According to r²SCAN, ordered Ta0.5Nb0.5C (#160) has a Ta–C nearest-neighbor distance of 2.17 angstrom and a Nb–C nearest-neighbor distance of 2.23 angstrom.
According to r2SCAN+U, Na2NiSi4O10 (#2) has a Si–O nearest-neighbor distance of 1.57 angstrom, a Ni–O nearest-neighbor distance of 2.01 angstrom and a Na–O nearest-neighbor distance of 2.32 angstrom.
At the r2SCAN+rVV10 level, AgPdTe4 (#10) shows a Pd–Te nearest-neighbor distance of 2.64 angstrom and an Ag–Te nearest-neighbor distance of 2.79 angstrom.
According to r²SCAN, Sc2CoPdGa4 (#38) has a Co–Ga nearest-neighbor distance of 2.43 angstrom, a first-neighbor distance r(Ga–Ga) of 2.49 angstrom, a Pd–Ga nearest-neighbor distance of 2.53 angstrom, a Sc–Co nearest-neighbor distance of 2.75 angstrom and a Sc–Pd nearest-neighbor distance of 2.76 angstrom.
At the r²SCAN level, Y5Rh2Te (#140) shows an Y–Rh nearest-neighbor distance of 2.89 angstrom and an Y–Te nearest-neighbor distance of 3.31 angstrom.
According to r²SCAN, Ca5Ge3H (#140) has a Ca–H nearest-neighbor distance of 2.33 angstrom, a first-neighbor distance r(Ge–Ge) of 2.53 angstrom and a Ca–Ge nearest-neighbor distance of 3.08 angstrom.
At the r2SCAN+rVV10 level, LiCd2InSe4 (#8) shows a Li–Se nearest-neighbor distance of 2.50 angstrom, an In–Se nearest-neighbor distance of 2.54 angstrom and a Cd–Se nearest-neighbor distance of 2.58 angstrom.
At the r²SCAN level, BaCdOS (#186) shows a Cd–O nearest-neighbor distance of 2.12 angstrom, a Ba–O nearest-neighbor distance of 2.55 angstrom and a Cd–S nearest-neighbor distance of 2.60 angstrom.